r²SCAN+rVV10//rev-vdW-DF2 run on Mo((CH3)3CN)2Cl2 adsorbed on Mo(110) precovered with 6.8 N per nm², 1.75 nm² cell (remark: the same calculation in rev-vdW-DF2 missed its lab check on clean surfaces; the surface itself rearranges; the layer rearranges into a higher form than its reference, and a lower one may exist; it may split as it lands; an adsorbed state may be short-lived) finished: change in adsorption energy from the clean surface (positive if weaker) = 2.27 eV
RPBE//rev-vdW-DF2 run on CH3C(O)CHC(CH2)O adsorbed on I-precovered Rh(111) with 2.5 I atoms per nm², 1.57 nm² cell (remark: the same calculation in rev-vdW-DF2 missed its lab check on clean surfaces; the clean surface's cell may differ in width) finished: change in adsorption energy from the clean surface (positive if weaker) = 0.22 eV
rev-vdW-DF2 run on Co(CO)3/CoSi2(111) (Si-terminated, Si precoverage 16.1 nm⁻²), 1.12 nm² cell (remark: this method missed its lab check on clean surfaces; an adsorbed state may be short-lived) finished: change in adsorption energy from the clean surface (positive if weaker) = 0.72 eV
RPBE//rev-vdW-DF2 run on atomic O on acac-precovered Ir(111) (1.9 acac/nm²), 1.61 nm² cell, acac: acetylacetonate (remark: the same calculation in rev-vdW-DF2 missed its lab check on clean surfaces; the clean surface's cell may differ in width) finished: change in adsorption energy from the clean surface (positive if weaker) = -0.13 eV
optB88-vdW//rev-vdW-DF2 run on Al(CH3)3 adsorbed on Ru(0001) with a precoverage of 5.9 CH3 nm⁻², 1.02 nm² cell (remark: the same calculation in rev-vdW-DF2 missed its lab check on clean surfaces; the layer rearranges into a higher form than its reference, and a lower one may exist; an adsorbed state may be short-lived) finished: change in adsorption energy from the clean surface (positive if weaker) = 0.48 eV
r²SCAN+rVV10//rev-vdW-DF2 run on Ni(CO)4 adsorbed on (110)-oriented, Al/Ni-terminated NiAl after predeposition of 12.8 Al atoms per nm², 0.94 nm² cell (remark: the same calculation in rev-vdW-DF2 missed its lab check on clean surfaces; the surface itself rearranges; an adsorbed state may be short-lived; it binds differently on the clean surface) finished: change in adsorption energy from the clean surface (positive if weaker) = 0.02 eV
RPBE//rev-vdW-DF2 run on SiHCl3_ad on the Si termination of tetragonal MoSi2(112) already bearing O adatoms at an areal density of 12.1 nm⁻², 1.24 nm² cell (remark: the same calculation in rev-vdW-DF2 missed its lab check on clean surfaces; the surface itself rearranges; the layer has a lower arrangement that the search missed; may include a further rebuilding of the surface; it binds differently on the clean surface) finished: change in adsorption energy from the clean surface (positive if weaker) = 0.04 eV
rev-vdW-DF2 run on atomic H adsorbed on Ni/Si-terminated NiSi(111) precovered with 0.6 iPr-dad per nm², 1.54 nm² cell, iPr-dad: 1,4-diisopropyl-1,4-diazabutadiene (remark: this method missed its lab check on clean surfaces; the clean surface's cell may differ in width) finished: change in adsorption energy from the clean surface (positive if weaker) = -0.01 eV
RPBE//rev-vdW-DF2 run on AlH3(N(CH3)3) adsorbed on Al-terminated θ-CuAl2(001) precovered with 2.2 dmap per nm², 1.83 nm² cell, dmap: 1-dimethylamino-2-propoxide (remark: the same calculation in rev-vdW-DF2 missed its lab check on clean surfaces; the surface itself rearranges; the clean surface's cell may differ in width) finished: change in adsorption energy from the clean surface (positive if weaker) = 1.61 eV